| Crystal | Symmetry | System | Theory | Ionisation energy [eV] |
|---|---|---|---|---|
| HfSeS | P2_1/m, No. 11 | (001) face | r2SCAN+rVV10 | 6.2 |